Relaxed structures from a DFT study of interstitial Fe in GeSi3 (P-4m2)

They can include metastable forms and reference structures, such as a clean host or a free molecule. Learned potentials proposed many of the starting structures, and made any amorphous part.

A periodic cell (FeGe12Si36, atomic moments summing to 2.1 μB), relaxed in r2SCAN:
49
Lattice="-3.8855 -7.7711 -5.4926 3.8855 -7.7711 5.4926 -7.7711 3.8855 5.4926" pbc="T T T"
Si -1.941 -9.717 -2.741
Si -5.837 -5.832 -2.736
Si -1.947 -11.659 -1.41
Si -5.83 -7.777 -1.399
Si -1.945 -7.773 -1.415
Si -5.815 -3.88 -1.416
Si -1.941 -3.881 -1.416
Ge -3.887 -11.652 0.004
Ge -0.017 -11.635 0.009
Ge -3.882 -7.776 0.002
Ge -0.005 -7.764 -0.001
Ge -7.741 -3.911 0.007
Ge -3.876 -3.884 -0.003
Ge -0.005 -3.882 0.002
Ge -0.017 -0.022 0.008
Si -0.019 -13.602 1.403
Si -3.884 -9.713 1.405
Si 0.004 -9.703 1.402
Si -7.775 -5.84 1.41
Si -3.882 -5.83 1.395
Si 0 -5.824 1.395
Si -7.756 -1.945 1.4
Si -3.883 -1.943 1.393
Si 0.003 -1.949 1.41
Si -1.938 -9.713 2.741
Si -5.824 -5.823 2.745
Si -1.94 -5.827 2.745
Si 1.94 -5.828 2.748
Si -9.711 -1.942 2.746
Si -1.947 -1.945 2.748
Si -5.824 -9.716 2.753
Si 1.938 -9.708 2.75
Si -5.817 -1.942 2.755
Si -5.819 -11.671 4.083
Si -5.824 -7.756 4.083
Si -1.935 -7.773 4.073
Si 1.939 -7.767 4.082
Si -5.828 -3.888 4.094
Si -1.945 -3.888 4.089
Si -5.83 0.003 4.094
Fe -5.827 -9.714 5.509
Ge -3.858 -7.753 5.496
Ge -0.003 -7.768 5.498
Ge -3.885 -3.886 5.501
Ge -3.891 -0.005 5.503
Si -3.892 -5.825 6.902
Si -0.003 -5.823 6.89
Si -3.889 -1.946 6.9
Si -1.944 -5.833 8.239

A periodic cell (FeGe12Si36, charge -1, atomic moments summing to 1.8 μB), relaxed in r2SCAN with forces of up to 0.17 eV/Å left:
49
Lattice="-3.8855 -7.7711 -5.4926 3.8855 -7.7711 5.4926 -7.7711 3.8855 5.4926" pbc="T T T"
Ge -3.877 -7.78 -5.48
Si -1.941 -9.714 -2.739
Si -5.836 -5.834 -2.734
Si -1.963 -11.656 -1.409
Si -5.841 -7.779 -1.402
Si -1.934 -7.763 -1.415
Si -5.803 -3.881 -1.425
Si -1.946 -3.876 -1.433
Ge -0.033 -11.633 0.002
Ge -3.881 -7.766 0.001
Ge -7.72 -3.921 0.016
Ge -3.869 -3.892 -0.012
Ge -0.012 -3.878 -0.003
Si -0.021 -13.581 1.411
Si -3.9 -9.711 1.407
Si -0.003 -9.704 1.399
Si -7.763 -5.854 1.425
Si -3.873 -5.815 1.396
Si -0.001 -5.817 1.397
Si -7.752 -1.952 1.396
Si -3.887 -1.957 1.392
Si 0.004 -1.946 1.406
Si -1.946 -9.717 2.739
Si -9.706 -1.939 2.737
Si -1.948 -1.945 2.749
Si -5.831 -9.717 2.774
Si -5.801 -5.81 2.755
Si -1.939 -5.823 2.753
Si 1.937 -5.828 2.753
Si -5.819 -1.948 2.76
Si -5.779 -11.668 4.079
Si -5.874 -7.762 4.052
Si -1.945 -7.778 4.074
Si 1.95 -7.767 4.087
Si -5.804 -3.884 4.085
Si -1.948 -3.886 4.089
Si -5.837 0.002 4.088
Fe -5.832 -9.711 5.509
Ge -3.888 -7.767 5.482
Ge -0.001 -7.775 5.503
Ge -7.753 -3.869 5.489
Ge -3.879 -3.897 5.51
Ge -0.016 -3.884 5.509
Ge -3.897 -0.014 5.512
Si -3.89 -5.841 6.891
Si -0.009 -5.828 6.896
Si -3.888 -1.95 6.91
Si -5.829 -5.815 8.233
Si -1.951 -5.831 8.249

A periodic cell (FeGe12Si36, charge +1, atomic moments summing to 2.8 μB), relaxed in r2SCAN:
49
Lattice="-3.8855 -7.7711 -5.4926 3.8855 -7.7711 5.4926 -7.7711 3.8855 5.4926" pbc="T T T"
Fe -3.888 -7.781 -2.805
Si -5.823 -5.808 -2.741
Si -1.969 -11.659 -1.415
Si -5.83 -7.771 -1.369
Si -1.943 -7.761 -1.38
Si -5.812 -3.88 -1.389
Si -1.963 -3.882 -1.418
Ge -3.879 -11.664 0.018
Ge -7.762 -3.887 -0.003
Ge -3.876 -3.879 0.014
Ge -3.878 -7.773 0.068
Si -0.002 -13.53 1.378
Si -3.88 -9.738 1.42
Si -0.002 -9.721 1.407
Si -7.766 -5.815 1.4
Si -3.88 -5.807 1.415
Si -0.007 -5.84 1.408
Si -7.763 -1.951 1.388
Si -0.01 -2.03 1.371
Si -3.881 -1.935 1.397
Si -5.831 -9.716 2.748
Si -9.723 -5.839 2.731
Si -5.826 -5.823 2.748
Si -1.94 -1.962 2.749
Si -9.707 -1.93 2.731
Si -5.824 -1.948 2.739
Si -1.937 -9.713 2.756
Si -1.94 -5.824 2.76
Si -5.819 -11.655 4.092
Si -5.807 -7.771 4.073
Si -1.946 -7.771 4.093
Si 1.921 -7.773 4.089
Si -5.816 -3.884 4.079
Si -1.931 -3.888 4.107
Si -5.815 -0.001 4.058
Ge -7.77 -7.731 5.433
Ge -7.766 -0.06 5.433
Ge -3.886 -7.771 5.5
Ge -0.01 -7.768 5.5
Ge -7.747 -3.894 5.493
Ge -3.885 -3.887 5.493
Ge -3.911 0.001 5.509
Si -3.882 -5.827 6.888
Si 0.001 -5.836 6.899
Si -3.883 -1.953 6.893
Si -5.824 -5.826 8.231
Si -1.946 -5.823 8.238
Si -5.828 -1.943 8.234
Ge -3.892 -3.896 10.97

A periodic cell (FeGe12Si36, charge +1, net moment 3 μB), relaxed in HSE06 with forces of up to 0.15 eV/Å left:
49
Lattice="-3.8855 -7.7711 -5.4926 3.8855 -7.7711 5.4926 -7.7711 3.8855 5.4926" pbc="T T T"
Si -1.941 -9.72 -2.727
Si -5.859 -5.827 -2.732
Si -1.943 -5.831 -2.703
Si -1.951 -11.669 -1.404
Si -5.824 -7.776 -1.399
Si -1.942 -7.787 -1.39
Si -5.813 -3.875 -1.411
Si -1.936 -3.871 -1.396
Ge -3.891 -11.642 0.007
Ge -0.008 -11.627 -0.003
Ge -7.765 -7.776 0.006
Ge -3.889 -7.78 0.01
Ge 0.002 -7.773 0.008
Ge -7.751 -3.922 -0.006
Ge -3.88 -3.881 0.001
Ge 0.004 -3.887 0.008
Ge -0.024 -0.049 0.004
Si -0.023 -13.617 1.424
Si -3.886 -9.712 1.422
Si 0.013 -9.708 1.413
Si -7.79 -5.842 1.404
Si -3.869 -5.828 1.381
Si -0.008 -5.831 1.397
Si -7.753 -1.95 1.426
Si 0.006 -1.963 1.423
Si -3.872 -1.946 1.397
Si -1.936 -9.711 2.747
Si -5.823 -5.766 2.696
Si -1.945 -5.824 2.75
Si 1.934 -5.827 2.741
Si -5.833 -9.703 2.775
Si 1.947 -9.71 2.758
Si -5.8 -1.933 2.761
Si -1.941 -1.945 2.758
Si -5.833 -11.739 4.073
Si -1.931 -7.773 4.076
Si 1.934 -7.762 4.078
Si -5.823 -7.67 4.053
Si -5.829 -3.874 4.099
Si -1.944 -3.887 4.093
Si -5.826 0.006 4.099
Fe -5.834 -9.712 5.448
Ge 0.002 -7.78 5.494
Ge -3.868 -7.747 5.483
Ge -3.883 -3.88 5.499
Si -3.902 -5.823 6.888
Si 0.005 -5.827 6.863
Si -3.889 -1.945 6.907
Si -1.939 -5.866 8.193

A periodic cell (FeGe12Si36, net moment 2 μB), relaxed in HSE06 with forces of up to 0.11 eV/Å left:
49
Lattice="-3.8855 -7.7711 -5.4926 3.8855 -7.7711 5.4926 -7.7711 3.8855 5.4926" pbc="T T T"
Si -1.961 -9.744 -2.743
Si -5.86 -5.856 -2.741
Si -1.963 -5.858 -2.741
Si -1.972 -11.688 -1.411
Si -5.875 -7.805 -1.414
Si -1.952 -7.801 -1.411
Si -5.871 -3.912 -1.407
Si -1.964 -3.913 -1.409
Ge -0.048 -11.684 0.028
Ge -3.912 -7.807 -0.045
Ge -0.017 -7.803 0
Ge -7.79 -3.921 0.022
Ge -3.916 -3.902 -0.015
Ge -0.03 -3.919 0.01
Ge -0.025 -0.032 0.007
Si -0.026 -13.637 1.41
Si -3.912 -9.758 1.367
Si -0.031 -9.731 1.408
Si -7.784 -5.866 1.41
Si -3.913 -5.851 1.366
Si -0.026 -5.867 1.399
Si -7.79 -1.984 1.415
Si -3.911 -1.983 1.41
Si -0.02 -1.977 1.403
Si -1.971 -5.866 2.745
Si 1.92 -5.86 2.749
Si -1.966 -1.978 2.747
Si -5.841 -9.739 2.764
Si -1.976 -9.741 2.752
Si 1.917 -9.735 2.752
Fe -3.895 -7.812 2.765
Si -5.843 -5.856 2.761
Si -5.848 -1.969 2.761
Si -5.841 -11.677 4.105
Si -5.867 -7.799 4.126
Si -1.959 -7.8 4.115
Si 1.922 -7.798 4.091
Si -5.84 -3.914 4.098
Si -1.985 -3.924 4.083
Si -5.856 -0.025 4.097
Ge -3.906 -7.797 5.548
Ge -0.009 -7.802 5.516
Ge -3.908 -3.905 5.511
Ge -0.036 -3.936 5.48
Ge -3.913 -0.028 5.504
Si -0.031 -5.855 6.906
Si -3.908 -5.838 6.91
Si -3.898 -1.962 6.902
Si -1.967 -5.847 8.259

A periodic cell (FeGe12Si36, charge +4), relaxed in HSE06:
49
Lattice="-3.8855 -7.7711 -5.4926 3.8855 -7.7711 5.4926 -7.7711 3.8855 5.4926" pbc="T T T"
Si -1.949 -9.735 -2.749
Si -5.864 -5.824 -2.715
Si -1.95 -11.672 -1.398
Si -5.83 -7.782 -1.381
Si -1.95 -7.795 -1.406
Si -5.829 -3.857 -1.399
Si -1.956 -3.869 -1.418
Ge -3.884 -11.65 -0.009
Ge -7.762 -7.777 -0.001
Ge -3.889 -7.771 -0.018
Ge -7.78 -3.895 -0.017
Ge -3.889 -3.891 -0.026
Ge -0.017 -3.897 -0.025
Si -0.043 -13.594 1.444
Si -3.871 -9.709 1.436
Si 0.016 -9.703 1.414
Si -7.798 -5.832 1.425
Si -3.869 -5.828 1.414
Si -0.014 -5.828 1.414
Si 0.003 -1.958 1.422
Si -7.725 -1.944 1.444
Si -3.865 -1.949 1.404
Si -1.926 -9.714 2.726
Si 1.939 -9.694 2.743
Si -5.821 -5.774 2.696
Si -1.942 -5.824 2.746
Si 1.927 -5.821 2.726
Si -9.702 -1.949 2.729
Si -1.939 -1.942 2.738
Si -5.814 -9.725 2.766
Si -5.772 -1.953 2.754
Si -5.844 -11.724 4.075
Si -1.927 -7.786 4.077
Si -5.82 -7.707 4.076
Si 1.93 -7.745 4.081
Si -5.819 -3.882 4.134
Si -1.932 -3.877 4.102
Si -5.831 -0.014 4.129
Fe -5.832 -9.709 5.465
Ge -7.769 -7.759 5.477
Ge -3.865 -7.773 5.483
Ge 0.002 -7.771 5.483
Ge 3.867 -7.775 5.491
Ge -7.777 -3.876 5.467
Ge -3.86 -3.878 5.49
Si -3.909 -5.824 6.913
Si 0.005 -5.824 6.896
Si -3.892 -1.938 6.941
Si -1.943 -5.887 8.199

A periodic cell (FeGe12Si36, charge -2), relaxed in HSE06 with forces of up to 0.26 eV/Å left:
49
Lattice="-3.8855 -7.7711 -5.4926 3.8855 -7.7711 5.4926 -7.7711 3.8855 5.4926" pbc="T T T"
Si -5.921 -5.736 -2.758
Si -1.944 -9.703 -2.723
Si -2.006 -5.933 -2.712
Fe -3.65 -7.988 -2.541
Si -5.762 -7.663 -1.476
Si -1.916 -11.654 -1.399
Si -1.983 -3.955 -1.426
Si -5.866 -3.822 -1.399
Si -1.808 -7.8 -1.34
Ge 0.015 -11.763 0.047
Ge -3.881 -11.617 -0.024
Ge -7.701 -7.777 -0.034
Ge -3.822 -7.745 -0.013
Ge -7.804 -3.886 0.012
Ge -0.02 -3.897 -0.021
Ge -3.91 -3.85 0.007
Si 0.036 -1.938 1.336
Si -0.106 -13.744 1.438
Si -0.004 -9.789 1.415
Si -3.888 -9.674 1.375
Si -7.797 -5.845 1.396
Si -3.889 -5.811 1.377
Si 0.009 -5.818 1.408
Si -7.836 -1.957 1.425
Si -3.857 -1.908 1.419
Si -5.819 -9.709 2.728
Si -1.959 -9.663 2.745
Si -5.832 -5.825 2.729
Si -1.947 -5.77 2.741
Si 1.94 -5.816 2.748
Si -5.847 -1.944 2.743
Si -1.857 -1.855 2.725
Si 1.92 -9.77 2.752
Si 1.907 -7.79 4.035
Si -5.849 -11.646 4.065
Si -5.839 -7.771 4.082
Si -1.946 -7.717 4.076
Si -5.818 -3.888 4.086
Si -1.921 -3.804 4.052
Si -5.819 -0.006 4.089
Ge -3.893 -7.788 5.492
Ge -0.007 -7.748 5.489
Ge -3.865 -3.887 5.476
Ge -7.707 -3.917 5.568
Si -3.914 -5.835 6.882
Si -0.061 -5.785 6.859
Si -3.888 -1.943 6.878
Si -1.978 -5.831 8.233
Ge -3.928 -3.927 10.915

A periodic cell (FeGe12Si36, charge -2, net moment 2 μB), relaxed in HSE06 with forces of up to 0.26 eV/Å left:
49
Lattice="-3.8855 -7.7711 -5.4926 3.8855 -7.7711 5.4926 -7.7711 3.8855 5.4926" pbc="T T T"
Si -1.959 -9.703 -2.737
Fe -3.833 -7.793 -2.74
Si -5.81 -5.845 -2.739
Si -1.948 -11.639 -1.411
Si -5.843 -7.777 -1.402
Si -1.934 -7.753 -1.381
Si -5.834 -3.899 -1.408
Si -1.961 -3.891 -1.442
Ge -7.762 -7.779 0.049
Ge 0.007 -7.766 0.029
Ge -7.785 -3.892 -0.003
Ge -3.884 -3.889 0.004
Ge -3.894 -7.77 0.05
Si -0.014 -13.588 1.372
Si -3.879 -9.721 1.408
Si -0.007 -9.719 1.397
Si -7.796 -5.812 1.414
Si -3.899 -5.821 1.422
Si -0.008 -5.817 1.399
Si -7.776 -1.952 1.396
Si -3.884 -1.955 1.415
Si -0.003 -1.946 1.367
Si -5.819 -9.706 2.737
Si -5.835 -5.821 2.742
Si -9.712 -1.927 2.73
Si -5.827 -1.939 2.743
Si -1.935 -9.716 2.754
Si -1.944 -5.833 2.756
Si 1.928 -5.819 2.755
Si -1.936 -1.958 2.751
Si -5.834 -11.656 4.052
Si -5.799 -7.762 4.051
Si -1.917 -7.778 4.086
Si 1.925 -7.769 4.056
Si -5.841 -3.881 4.083
Si -1.95 -3.889 4.078
Si -5.801 -0.004 4.083
Ge -7.745 -7.759 5.467
Ge -3.865 -7.777 5.491
Ge 0.02 -7.784 5.516
Ge -3.892 -3.89 5.5
Ge 0.002 -3.894 5.498
Ge -7.771 -0.007 5.458
Si -3.883 -5.83 6.897
Si 0.018 -5.841 6.896
Si -3.905 -1.966 6.922
Si -5.828 -5.831 8.225
Si -1.927 -5.837 8.235
Ge -3.887 -3.88 10.929

A periodic cell (FeGe12Si36, charge -4), relaxed in HSE06 with forces of up to 0.35 eV/Å left:
49
Lattice="-3.8855 -7.7711 -5.4926 3.8855 -7.7711 5.4926 -7.7711 3.8855 5.4926" pbc="T T T"
Si -2.012 -9.641 -2.704
Si -5.759 -5.911 -2.743
Si -1.994 -5.889 -2.748
Fe -3.832 -7.706 -2.505
Si -1.965 -3.932 -1.453
Si -1.952 -11.63 -1.434
Si -5.853 -7.791 -1.379
Si -1.871 -7.762 -1.356
Si -5.828 -3.938 -1.442
Ge -7.759 -7.772 0.049
Ge -3.86 -7.763 0.023
Ge -7.776 -3.91 -0.014
Ge -3.89 -3.887 -0.002
Ge -0.018 -3.815 0.002
Ge 0.024 -7.75 0.063
Si -0.018 -13.683 1.339
Si -3.874 -9.711 1.381
Si -0.009 -9.731 1.397
Si -7.837 -5.809 1.44
Si -3.906 -5.83 1.409
Si -0.002 -5.777 1.402
Si -7.815 -1.978 1.411
Si -3.868 -1.96 1.43
Si -0.017 -1.82 1.387
Si -5.804 -9.7 2.728
Si -5.843 -5.821 2.738
Si -1.943 -5.832 2.747
Si 1.931 -5.811 2.746
Si -5.833 -1.929 2.742
Si -1.937 -9.728 2.75
Si -1.902 -1.9 2.758
Si -5.827 -11.665 4.02
Si 1.911 -7.792 3.997
Si -1.94 -3.863 4.044
Si -5.811 -7.76 4.065
Si -1.903 -7.783 4.079
Si -5.846 -3.874 4.073
Si -5.823 0.001 4.09
Ge -7.76 -7.801 5.49
Ge -3.858 -7.786 5.5
Ge 0.036 -7.798 5.514
Ge -3.882 -3.879 5.475
Ge 0.002 -3.897 5.486
Si -3.888 -5.818 6.887
Si 0.048 -5.847 6.897
Si -3.9 -1.967 6.917
Si -5.84 -5.874 8.21
Si -1.916 -5.853 8.208
Ge -3.904 -3.882 10.852

A periodic cell (FeGe12Si36, charge -4, net moment 2 μB), relaxed in HSE06 with forces of up to 0.12 eV/Å left:
49
Lattice="-3.8855 -7.7711 -5.4926 3.8855 -7.7711 5.4926 -7.7711 3.8855 5.4926" pbc="T T T"
Si -1.94 -9.715 -2.734
Fe -3.88 -7.766 -2.715
Si -5.835 -5.837 -2.748
Si -1.951 -3.901 -1.453
Si -1.938 -11.649 -1.424
Si -5.885 -7.774 -1.438
Si -1.913 -7.764 -1.387
Si -5.824 -3.903 -1.424
Ge -3.876 -11.649 0.002
Ge -3.897 -7.759 0.032
Ge -7.76 -3.9 0.013
Ge -3.875 -3.894 -0.002
Ge -7.781 -7.79 0.057
Si -0.014 -13.589 1.381
Si -3.89 -9.71 1.4
Si -0.01 -9.732 1.408
Si -7.785 -5.833 1.416
Si -3.897 -5.812 1.416
Si -0.004 -5.812 1.4
Si -3.895 -1.961 1.402
Si -7.776 -1.946 1.388
Si 0.004 -1.941 1.369
Si -5.824 -5.815 2.75
Si -9.705 -1.942 2.74
Si -1.943 -1.949 2.734
Si -5.818 -9.715 2.751
Si -1.945 -9.722 2.76
Si -1.941 -5.815 2.76
Si 1.931 -5.831 2.767
Si -5.825 -1.952 2.75
Si -5.83 -7.762 4.034
Si -5.811 -11.656 4.051
Si -1.939 -7.772 4.077
Si 1.934 -7.78 4.055
Si -5.811 -3.881 4.077
Si -1.937 -3.869 4.064
Si -5.819 -0.008 4.071
Ge -7.753 -7.761 5.487
Ge -3.893 -7.77 5.49
Ge 0.015 -7.782 5.512
Ge -7.734 -3.886 5.538
Ge -3.866 -3.882 5.516
Ge -7.775 -0.007 5.475
Si -3.886 -5.832 6.897
Si 0.001 -5.832 6.881
Si -3.906 -1.955 6.934
Si -5.825 -5.843 8.235
Si -1.93 -5.831 8.247
Ge -3.869 -3.881 10.941

A periodic cell (FeGe12Si36, charge -3, net moment 1 μB), relaxed in HSE06 with forces of up to 0.11 eV/Å left:
49
Lattice="-3.8855 -7.7711 -5.4926 3.8855 -7.7711 5.4926 -7.7711 3.8855 5.4926" pbc="T T T"
Si -1.946 -9.707 -2.737
Fe -3.875 -7.79 -2.741
Si -5.819 -5.848 -2.745
Si -1.94 -11.643 -1.417
Si -5.871 -7.776 -1.416
Si -1.929 -7.757 -1.39
Si -5.826 -3.904 -1.418
Si -1.954 -3.896 -1.447
Ge -3.879 -11.656 0.005
Ge -3.9 -7.764 0.04
Ge 0.015 -7.764 0.036
Ge -7.771 -3.896 0.002
Ge -3.878 -3.894 0.002
Ge -7.776 -7.786 0.06
Si -0.011 -13.588 1.376
Si -3.888 -9.713 1.405
Si -0.005 -9.719 1.4
Si -7.786 -5.822 1.415
Si -3.898 -5.819 1.421
Si -0.002 -5.815 1.399
Si -3.89 -1.957 1.41
Si -7.774 -1.95 1.388
Si 0.002 -1.942 1.368
Si -5.821 -9.709 2.749
Si -9.707 -1.935 2.731
Si -5.827 -1.946 2.748
Si -1.94 -1.946 2.743
Si -1.939 -9.719 2.754
Si -5.827 -5.818 2.75
Si -1.941 -5.822 2.758
Si 1.932 -5.824 2.763
Si -5.812 -7.762 4.044
Si -5.826 -11.655 4.053
Si -1.923 -7.775 4.08
Si 1.927 -7.777 4.056
Si -5.83 -3.881 4.082
Si -1.944 -3.874 4.071
Si -5.808 -0.009 4.079
Ge -7.747 -7.758 5.478
Ge -3.875 -7.77 5.489
Ge 0.017 -7.784 5.517
Ge -3.881 -3.887 5.508
Ge -7.771 -0.006 5.467
Si -3.882 -5.831 6.897
Si 0.01 -5.839 6.892
Si -3.905 -1.961 6.928
Si -5.824 -5.84 8.23
Si -1.928 -5.837 8.246
Ge -3.881 -3.878 10.932

A periodic cell (FeGe12Si36, charge -1, net moment 1 μB), relaxed in HSE06 with forces of up to 0.31 eV/Å left:
49
Lattice="-3.8855 -7.7711 -5.4926 3.8855 -7.7711 5.4926 -7.7711 3.8855 5.4926" pbc="T T T"
Si -1.946 -9.715 -2.742
Fe -3.817 -7.827 -2.729
Si -5.827 -5.832 -2.743
Si -1.957 -11.651 -1.414
Si -5.842 -7.769 -1.396
Si -1.917 -7.765 -1.378
Si -5.827 -3.889 -1.409
Si -1.971 -3.897 -1.429
Ge -3.884 -11.659 0.007
Ge -7.779 -7.776 0.033
Ge -3.883 -7.765 0.043
Ge -7.77 -3.89 -0.003
Ge -3.89 -3.873 0.008
Si -0.014 -13.59 1.377
Si -3.879 -9.719 1.406
Si -0.003 -9.728 1.404
Si -7.783 -5.815 1.406
Si -3.893 -5.81 1.408
Si -0.006 -5.821 1.399
Si -7.777 -1.952 1.393
Si 0.004 -1.963 1.364
Si -3.881 -1.937 1.41
Si -5.82 -9.713 2.74
Si -5.829 -5.822 2.741
Si 1.934 -5.827 2.746
Si -9.715 -1.942 2.738
Si -5.828 -1.944 2.742
Si -1.937 -9.708 2.756
Si -1.945 -5.821 2.751
Si -1.934 -1.948 2.75
Si -5.821 -11.654 4.069
Si -5.815 -7.766 4.063
Si -1.931 -7.765 4.088
Si 1.927 -7.771 4.067
Si -5.827 -3.885 4.083
Si -1.939 -3.88 4.085
Si -5.82 -0.003 4.08
Ge -7.764 -7.761 5.467
Ge -3.879 -7.776 5.491
Ge 0.01 -7.774 5.506
Ge -7.748 -3.89 5.52
Ge -3.884 -3.888 5.495
Ge -7.783 -0.015 5.46
Si -3.889 -5.831 6.891
Si 0.002 -5.833 6.893
Si -3.894 -1.959 6.908
Si -5.829 -5.834 8.234
Si -1.941 -5.829 8.237
Ge -3.886 -3.885 10.936

A periodic cell (FeGe12Si36, charge +3, net moment 5 μB), relaxed in HSE06 with forces of up to 0.13 eV/Å left:
49
Lattice="-3.8855 -7.7711 -5.4926 3.8855 -7.7711 5.4926 -7.7711 3.8855 5.4926" pbc="T T T"
Si -1.945 -9.717 -2.737
Si -5.902 -5.828 -2.695
Si -1.939 -5.829 -2.721
Si -1.954 -11.672 -1.414
Si -5.826 -7.789 -1.389
Si -1.945 -7.784 -1.393
Si -5.813 -3.856 -1.403
Si -1.943 -3.873 -1.395
Ge -0.025 -11.635 -0.002
Ge -7.763 -7.774 -0.003
Ge -3.887 -7.766 -0.008
Ge -0.005 -7.764 -0.003
Ge -7.747 -3.902 0
Ge -3.883 -3.894 -0.002
Ge -0.006 -3.89 -0.001
Ge -0.039 -0.026 0.007
Si -3.863 -9.713 1.392
Si 0.015 -9.7 1.413
Si -7.795 -5.841 1.414
Si -3.869 -5.833 1.405
Si -0.009 -5.827 1.407
Si 0.006 -1.958 1.426
Si -3.864 -1.947 1.395
Si -0.073 -13.602 1.471
Si -7.697 -1.931 1.463
Si -5.82 -9.713 2.69
Si -1.936 -9.711 2.727
Si -5.829 -5.768 2.703
Si -1.94 -5.823 2.745
Si -1.94 -1.947 2.746
Si 1.942 -9.711 2.755
Si -5.75 -1.951 2.791
Si -5.838 -11.703 4.035
Si -5.815 -7.722 4.036
Si -1.922 -7.778 4.07
Si 1.927 -7.755 4.077
Si -5.825 -3.89 4.129
Si -1.94 -3.885 4.09
Si -5.83 -0.004 4.123
Fe -5.845 -9.719 5.482
Ge -0.001 -7.776 5.488
Ge -3.844 -7.748 5.488
Ge -3.867 -3.883 5.49
Ge -0.002 -3.882 5.478
Si -3.906 -5.817 6.909
Si -0.003 -5.823 6.876
Si -3.904 -1.943 6.898
Si -1.942 -5.889 8.202
Si -5.837 -1.942 8.223

A periodic cell (FeGe12Si36, charge +2, net moment 2 μB), relaxed in HSE06 with forces of up to 0.16 eV/Å left:
49
Lattice="-3.8855 -7.7711 -5.4926 3.8855 -7.7711 5.4926 -7.7711 3.8855 5.4926" pbc="T T T"
Si -1.944 -9.718 -2.734
Si -5.854 -5.827 -2.737
Si -1.94 -5.834 -2.705
Si -1.952 -11.66 -1.392
Si -5.825 -7.777 -1.393
Si -1.944 -7.793 -1.378
Si -5.808 -3.874 -1.405
Si -1.933 -3.87 -1.39
Ge -3.892 -11.65 0.004
Ge -3.893 -7.774 0.004
Ge -7.747 -3.931 -0.017
Ge -3.875 -3.883 -0.008
Ge 0.003 -3.894 0.004
Ge -0.025 -0.056 -0.001
Si -0.014 -13.619 1.435
Si -3.888 -9.713 1.424
Si 0.007 -9.705 1.419
Si -7.793 -5.846 1.412
Si -3.866 -5.825 1.392
Si 0.001 -5.833 1.416
Si -7.762 -1.956 1.427
Si -0.002 -1.97 1.434
Si -3.873 -1.944 1.397
Si -1.94 -9.713 2.74
Si 1.944 -9.712 2.748
Si -5.823 -5.751 2.683
Si -1.941 -5.824 2.747
Si 1.941 -5.823 2.749
Si -5.802 -1.931 2.744
Si -5.831 -9.696 2.772
Si -1.949 -1.944 2.753
Si -5.834 -11.743 4.089
Si -1.931 -7.777 4.081
Si 1.933 -7.768 4.084
Si -5.821 -7.657 4.054
Si -5.828 -3.867 4.109
Si -1.94 -3.886 4.098
Si -5.829 0.002 4.108
Fe -5.843 -9.713 5.422
Ge 0.001 -7.777 5.483
Ge -7.771 -7.738 5.479
Ge -3.873 -7.744 5.47
Ge -7.769 -3.882 5.493
Ge -3.877 -3.878 5.489
Ge -3.879 -0.006 5.489
Si -3.903 -5.822 6.897
Si 0.005 -5.832 6.877
Si -3.888 -1.946 6.918
Si -1.94 -5.868 8.188

A periodic cell (FeGe12Si36, charge +4, net moment 4 μB), relaxed in HSE06 with forces of up to 0.14 eV/Å left:
49
Lattice="-3.8855 -7.7711 -5.4926 3.8855 -7.7711 5.4926 -7.7711 3.8855 5.4926" pbc="T T T"
Si -1.946 -9.719 -2.746
Si -5.897 -5.829 -2.704
Si -1.939 -5.829 -2.724
Si -1.951 -11.667 -1.405
Si -5.829 -7.789 -1.383
Si -1.944 -7.787 -1.388
Si -5.814 -3.858 -1.397
Si -1.942 -3.87 -1.391
Ge -0.018 -11.627 -0.008
Ge -3.888 -7.765 -0.02
Ge -7.75 -3.908 -0.01
Ge -3.882 -3.893 -0.015
Ge -0.006 -3.895 -0.01
Ge -0.035 -0.032 0.001
Si -3.864 -9.71 1.401
Si 0.011 -9.692 1.423
Si -7.796 -5.843 1.422
Si -3.87 -5.831 1.412
Si -0.007 -5.827 1.422
Si 0 -1.964 1.435
Si -3.863 -1.947 1.402
Si -0.064 -13.601 1.477
Si -7.708 -1.932 1.467
Si -5.819 -9.715 2.691
Si -1.938 -9.711 2.724
Si 1.942 -9.708 2.746
Si -5.827 -5.761 2.693
Si -1.941 -5.821 2.74
Si -1.941 -1.95 2.743
Si -5.753 -1.952 2.775
Si -5.84 -11.712 4.043
Si -5.814 -7.713 4.043
Si -1.924 -7.777 4.077
Si 1.929 -7.757 4.085
Si -5.826 -3.886 4.135
Si -1.937 -3.885 4.102
Si -5.831 -0.01 4.131
Fe -5.846 -9.72 5.467
Ge 0 -7.777 5.477
Ge -3.847 -7.744 5.479
Ge -7.775 -3.872 5.48
Ge -3.867 -3.882 5.481
Ge 0.002 -3.883 5.474
Ge -3.877 -0.005 5.482
Si -3.904 -5.815 6.917
Si -0.003 -5.826 6.885
Si -3.904 -1.943 6.909
Si -1.941 -5.898 8.196
Si -5.834 -1.941 8.223
